Simulation summary

* Sn₂GeSi in R3m, under uniaxial strain of +1.2% in the [112̄0] direction: PET-MAD-S 1.6 (machine-learned potential) volume per atom 28.3 Å³/atom
* TiSnPb₂O₆ in P4mm, (001) in-plane biaxial strain of -2%: MACE-MPA-0 (machine-learned potential) (remark: doubtful: it relaxed to a cell whose proportions differ from the given one's by over 8%) volume per atom 15.0 Å³/atom